With r²SCAN with half a core hole, we obtain for an O atom (neighbours Ga at 1.87 Å (which has 5 O), In at 2.10 Å (5 O), In at 2.17 Å (6 O), In at 2.47 Å (6 O)) in indium gallium oxide (amorphous, 1 In per 2 Ga) (no defects, quench #5, broadening = 1 eV, energy calibrated to expt. ZnO peak) (remark: not checked against measurements; a learned potential made the glass) a peak cross-section of the O K-edge absorption (1st of 3 peaks) of 1.11 Mb, a peak cross-section of the O K-edge absorption (2nd of 3 peaks) of 0.86 Mb and a peak cross-section of the O K-edge absorption (3rd of 3 peaks) of 0.86 Mb.

With r²SCAN with half a core hole, we obtain for an O atom (neighbours In at 2.05 Å (which has 5 O), In at 2.06 Å (5 O), In at 2.28 Å (6 O)) in amorphous In-Ga-Zn-O (In:Ga:Zn = 3:1:1) (no defects, quench #5, broadening = 1 eV, energy calibrated to expt. ZnO peak) (remark: not checked against measurements; a learned potential made the glass) a peak cross-section of the O K-edge absorption (1st of 3 peaks) of 1.07 Mb, a peak cross-section of the O K-edge absorption (2nd of 3 peaks) of 0.77 Mb and a peak cross-section of the O K-edge absorption (3rd of 3 peaks) of 0.61 Mb.

With r²SCAN with half a core hole, we obtain for an O atom (neighbours Ga at 1.83 Å (which has 4 O), Zn at 1.90 Å (3 O), In at 2.10 Å (5 O); 2.88 Å from the defect) at an O vacancy (charge +2; the missing O was bonded to 2 Ga and 1 Zn; nearest metals Ga at 2.5 Å, Ga at 2.9 Å, Zn at 3.0 Å, Ga at 3.6 Å and In at 3.8 Å) in amorphous InGaZnO4 of low density (4.75 g/cm³) (1 eV broadening, energy scale calibrated to ZnO's measured peak) (remark: not checked against measurements; a learned potential made the glass) a peak cross-section of the O K-edge absorption (1st of 4 peaks) of 1.36 Mb, a peak cross-section of the O K-edge absorption (2nd of 4 peaks) of 0.76 Mb, a peak cross-section of the O K-edge absorption (3rd of 4 peaks) of 0.52 Mb and a peak cross-section of the O K-edge absorption (4th of 4 peaks) of 0.45 Mb.

Calculations on an O atom (neighbours Ga at 1.94 Å (which has 4 O), Ga at 2.00 Å (4 O), In at 2.16 Å (6 O), In at 2.52 Å (6 O); 1.98 Å from the defect) at an O vacancy (charge 0; the missing O was bonded to 1 In and 2 Ga; nearest metals In at 1.6 Å, Ga at 1.8 Å, Ga at 2.1 Å, In at 2.9 Å and In at 3.6 Å) in amorphous In-Ga-Zn-O (In:Ga:Zn = 2:3:1) (1 eV broadening, energies calibrated against the measured ZnO peak) with LAK with a full core hole on r²SCAN geometries (remark: not checked against measurements; a learned potential made the glass) yield a peak cross-section of the O K-edge absorption (1st of 4 peaks) of 0.98 Mb, a peak cross-section of the O K-edge absorption (2nd of 4 peaks) of 0.95 Mb, a peak cross-section of the O K-edge absorption (3rd of 4 peaks) of 0.39 Mb and a peak cross-section of the O K-edge absorption (4th of 4 peaks) of 0.42 Mb.

With LAK with a full core hole on r²SCAN geometries, we obtain for an O atom (neighbours Ga at 1.85 Å (which has 4 O), Ga at 1.89 Å (4 O), In at 2.13 Å (5 O); 2.38 Å from the defect) at an O vacancy (charge +2; the missing O was bonded to 1 In and 2 Ga; nearest metals Ga at 1.9 Å, In at 2.2 Å, Ga at 2.3 Å, Ga at 3.2 Å and Ga at 3.3 Å) in indium gallium oxide (amorphous, 1 In per 5 Ga) (1 eV broadening, energies calibrated against the measured ZnO peak) (remark: not checked against measurements; a learned potential made the glass) a peak cross-section of the O K-edge absorption (1st of 2 peaks) of 1.12 Mb and a peak cross-section of the O K-edge absorption (2nd of 2 peaks) of 0.85 Mb.

Calculations on an O atom (neighbours Zn at 1.94 Å (which has 5 O), In at 2.10 Å (6 O), In at 2.14 Å (6 O), In at 2.28 Å (5 O)) in amorphous In-Zn oxide (In:Zn = 1:2) (defect-free, quenched sample 5, 1 eV broadening, energy scale calibrated to ZnO's measured peak) with r²SCAN with a full core hole (remark: not checked against measurements; a learned potential made the glass) yield a peak cross-section of the O K-edge absorption (1st of 3 peaks) of 0.86 Mb, a peak cross-section of the O K-edge absorption (2nd of 3 peaks) of 0.74 Mb and a peak cross-section of the O K-edge absorption (3rd of 3 peaks) of 0.73 Mb.

With r²SCAN with half a core hole, we obtain for an O atom (neighbours In at 2.13 Å (which has 5 O), In at 2.14 Å (5 O), In at 2.14 Å (5 O), In at 2.38 Å (6 O)) in indium zinc oxide (amorphous, 2 In per 1 Zn) (defect-free quenched model 7 in its rearranged, lower-energy state, convolved with a 1 eV broadening function, energy axis calibrated on the observed ZnO peak) (remark: not checked against measurements; a learned potential made the glass) a peak cross-section of the O K-edge absorption (1st of 3 peaks) of 1.24 Mb, a peak cross-section of the O K-edge absorption (2nd of 3 peaks) of 0.93 Mb and a peak cross-section of the O K-edge absorption (3rd of 3 peaks) of 0.41 Mb.

Calculations on an O atom (neighbours Ga at 1.79 Å (which has 4 O), Zn at 1.99 Å (5 O), In at 2.17 Å (6 O); 3.92 Å from the defect) at an O vacancy (charge 0; the missing O was bonded to 2 In, 1 Ga and 1 Zn; nearest metals In at 1.7 Å, Ga at 1.8 Å, Zn at 2.2 Å, In at 2.4 Å and In at 3.4 Å) in amorphous In-Ga-Zn-O (In:Ga:Zn = 3:2:1) (1 eV broadening, energies calibrated against the measured ZnO peak) with r²SCAN with a full core hole (remark: not checked against measurements; a learned potential made the glass) yield a peak cross-section of the O K-edge absorption (1st of 3 peaks) of 0.88 Mb, a peak cross-section of the O K-edge absorption (2nd of 3 peaks) of 0.83 Mb and a peak cross-section of the O K-edge absorption (3rd of 3 peaks) of 0.65 Mb.

With r²SCAN with a full core hole, we obtain for an O atom (neighbours Zn at 1.88 Å (which has 3 O), Zn at 1.96 Å (4 O), Zn at 2.00 Å (4 O), Zn at 2.08 Å (4 O)) in gallium zinc oxide (amorphous, 1 Ga per 5 Zn) (no defects, quench #4, broadening = 1 eV, energy calibrated to expt. ZnO peak) (remark: not checked against measurements; a learned potential made the glass) a peak cross-section of the O K-edge absorption (1st of 4 peaks) of 0.90 Mb, a peak cross-section of the O K-edge absorption (2nd of 4 peaks) of 1.02 Mb, a peak cross-section of the O K-edge absorption (3rd of 4 peaks) of 0.52 Mb and a peak cross-section of the O K-edge absorption (4th of 4 peaks) of 0.40 Mb.

With r²SCAN with half a core hole, we obtain for an O atom (neighbours Ga at 1.86 Å (which has 4 O), Ga at 1.88 Å (4 O), Zn at 2.08 Å (4 O)) in amorphous In-Ga-Zn-O (In:Ga:Zn = 1:2:1) (defect-free quenched model 5 in its rearranged, lower-energy state, convolved with a 1 eV broadening function, energy axis calibrated on the observed ZnO peak) (remark: not checked against measurements; a learned potential made the glass) a peak cross-section of the O K-edge absorption (1st of 3 peaks) of 1.29 Mb, a peak cross-section of the O K-edge absorption (2nd of 3 peaks) of 1.06 Mb and a peak cross-section of the O K-edge absorption (3rd of 3 peaks) of 0.44 Mb.

Calculations on an O atom (neighbours Zn at 1.95 Å (which has 4 O), Zn at 2.04 Å (5 O), Zn at 2.05 Å (4 O), Zn at 2.11 Å (4 O); 1.92 Å from the defect) at an O vacancy (charge +2; the missing O was bonded to 4 Zn; nearest metals Zn at 1.9 Å, Zn at 2.0 Å, Zn at 2.1 Å, Zn at 2.5 Å and Zn at 2.9 Å) in indium zinc oxide (amorphous, 1 In per 5 Zn) (1 eV broadening, energies calibrated against the measured ZnO peak) with r²SCAN with half a core hole (remark: not checked against measurements; a learned potential made the glass) yield a peak cross-section of the O K-edge absorption (1st of 2 peaks) of 1.28 Mb and a peak cross-section of the O K-edge absorption (2nd of 2 peaks) of 0.49 Mb.

With r²SCAN with a full core hole, we obtain for an O atom (of a hydroxyl; neighbours Ga at 1.90 Å (which has 4 O), Zn at 1.97 Å (4 O); H at 1.032 Å; 1.03 Å from the defect) at interstitial H (charge +1; as a hydroxyl; nearest metals Ga at 2.3 Å, Zn at 2.3 Å, Ga at 2.7 Å, Ga at 3.0 Å and Ga at 3.6 Å) in gallium zinc oxide (amorphous, 5 Ga per 1 Zn) (1 eV broadening, energies calibrated against the measured ZnO peak) (remark: not checked against measurements; a learned potential made the glass) a peak cross-section of the O K-edge absorption (1st of 3 peaks) of 1.06 Mb, a peak cross-section of the O K-edge absorption (2nd of 3 peaks) of 0.98 Mb and a peak cross-section of the O K-edge absorption (3rd of 3 peaks) of 0.51 Mb.

With r²SCAN with half a core hole, we obtain for an O atom (neighbours Ga at 1.84 Å (which has 4 O), Ga at 1.87 Å (4 O), Ga at 2.04 Å (6 O)) in amorphous In-Ga-Zn-O (In:Ga:Zn = 1:4:1) (no defects, quench #3, broadening = 1 eV, energy calibrated to expt. ZnO peak) (remark: not checked against measurements; a learned potential made the glass) a peak cross-section of the O K-edge absorption (1st of 2 peaks) of 1.35 Mb and a peak cross-section of the O K-edge absorption (2nd of 2 peaks) of 1.02 Mb.

With r²SCAN with half a core hole, we obtain for the mean spectrum of 8 random O atoms in amorphous In-Ga oxide (In:Ga = 3:1) (defect-free, quenched sample 7, 1 eV broadening, energy scale calibrated to ZnO's measured peak) (remark: not checked against measurements; a learned potential made the glass) a peak cross-section of the O K-edge absorption (1st of 2 peaks) of 1.10 Mb and a peak cross-section of the O K-edge absorption (2nd of 2 peaks) of 0.89 Mb.

With LAK with a full core hole on r²SCAN geometries, we obtain for an O atom (neighbours Ga at 1.82 Å (which has 4 O), In at 2.06 Å (6 O), In at 2.06 Å (6 O)) in indium gallium oxide (amorphous, 2 In per 1 Ga) (no defects, quench #7, broadening = 1 eV, energy calibrated to expt. ZnO peak) (remark: not checked against measurements; a learned potential made the glass) a peak cross-section of the O K-edge absorption (1st of 4 peaks) of 0.68 Mb, a peak cross-section of the O K-edge absorption (2nd of 4 peaks) of 0.64 Mb, a peak cross-section of the O K-edge absorption (3rd of 4 peaks) of 0.74 Mb and a peak cross-section of the O K-edge absorption (4th of 4 peaks) of 0.44 Mb.

Calculations on an O atom (neighbours Zn at 2.10 Å (which has 4 O), In at 2.19 Å (5 O), Zn at 2.21 Å (5 O), In at 2.30 Å (6 O); 2.35 Å from the defect) at an O vacancy (charge +2; the missing O was bonded to 2 In and 2 Zn; nearest metals Zn at 2.1 Å, In at 2.3 Å, Zn at 2.5 Å, In at 3.0 Å and In at 3.6 Å) in indium zinc oxide (amorphous, 1 In per 1 Zn) (1 eV broadening, energies calibrated against the measured ZnO peak) with r²SCAN with a full core hole (remark: not checked against measurements; a learned potential made the glass; includes a lasting rearrangement of the glass) yield a peak cross-section of the O K-edge absorption (1st of 2 peaks) of 1.24 Mb and a peak cross-section of the O K-edge absorption (2nd of 2 peaks) of 0.65 Mb.

Calculations on the mean spectrum of 8 random O atoms in gallium zinc oxide (amorphous, 2 Ga per 1 Zn) (no defects, quench #1, broadening = 1 eV, energy calibrated to expt. ZnO peak) with r²SCAN with half a core hole (remark: not checked against measurements; a learned potential made the glass) yield a peak cross-section of the O K-edge absorption (the only peak) of 1.13 Mb.

Calculations on an O atom (neighbours Ga at 1.87 Å (which has 4 O), Ga at 1.99 Å (5 O), In at 2.06 Å (4 O); 3.91 Å from the defect) at an O vacancy (charge 0; the missing O was bonded to 3 Ga; nearest metals Ga at 1.4 Å, Ga at 1.9 Å, Ga at 2.3 Å, In at 3.4 Å and Ga at 3.7 Å) in amorphous In-Ga oxide (In:Ga = 1:1) (1 eV broadening, energy scale calibrated to ZnO's measured peak) with r²SCAN with half a core hole (remark: not checked against measurements; a learned potential made the glass) yield a peak cross-section of the O K-edge absorption (1st of 5 peaks) of 0.94 Mb, a peak cross-section of the O K-edge absorption (2nd of 5 peaks) of 0.82 Mb, a peak cross-section of the O K-edge absorption (3rd of 5 peaks) of 0.74 Mb, a peak cross-section of the O K-edge absorption (4th of 5 peaks) of 0.96 Mb and a peak cross-section of the O K-edge absorption (5th of 5 peaks) of 0.64 Mb.

Calculations on an O atom (neighbours Ga at 1.90 Å (which has 4 O), Zn at 2.01 Å (4 O), In at 2.08 Å (5 O), Zn at 2.18 Å (5 O)) in amorphous In-Ga-Zn oxide (In:Ga:Zn = 5:1:6) (defect-free, quenched sample 5, 1 eV broadening, energy scale calibrated to ZnO's measured peak) with LAK with a full core hole on r²SCAN geometries (remark: not checked against measurements; a learned potential made the glass) yield a peak cross-section of the O K-edge absorption (1st of 2 peaks) of 1.12 Mb and a peak cross-section of the O K-edge absorption (2nd of 2 peaks) of 0.58 Mb.

Calculations on an O atom (neighbours Ga at 1.89 Å (which has 4 O), Ga at 1.92 Å (4 O), Zn at 2.07 Å (4 O), Zn at 2.25 Å (4 O)) in amorphous Ga-Zn oxide (Ga:Zn = 1:2) (defect-free, quenched sample 2, 1 eV broadening, energy scale calibrated to ZnO's measured peak) with LAK with a full core hole on r²SCAN geometries (remark: not checked against measurements; a learned potential made the glass) yield a peak cross-section of the O K-edge absorption (1st of 3 peaks) of 1.44 Mb, a peak cross-section of the O K-edge absorption (2nd of 3 peaks) of 0.83 Mb and a peak cross-section of the O K-edge absorption (3rd of 3 peaks) of 0.41 Mb.

Calculations on the mean spectrum of 64 random O atoms in amorphous In-Ga-Zn oxide (In:Ga:Zn = 2:2:1) (defect-free, 1 eV broadening, energy scale calibrated to ZnO's measured peak) with r²SCAN with a full core hole (remark: not checked against measurements; a learned potential made the glass) yield a peak cross-section of the O K-edge absorption (the only peak) of 0.94 Mb.

Calculations on an O atom (neighbours Zn at 1.92 Å (which has 4 O), Zn at 1.93 Å (4 O), In at 2.05 Å (6 O)) in amorphous In-Ga-Zn-O (In:Ga:Zn = 1:3:2) (no defects, quench #6, broadening = 1 eV, energy calibrated to expt. ZnO peak) with LAK with a full core hole on r²SCAN geometries (remark: not checked against measurements; a learned potential made the glass) yield a peak cross-section of the O K-edge absorption (1st of 3 peaks) of 0.97 Mb, a peak cross-section of the O K-edge absorption (2nd of 3 peaks) of 0.67 Mb and a peak cross-section of the O K-edge absorption (3rd of 3 peaks) of 0.56 Mb.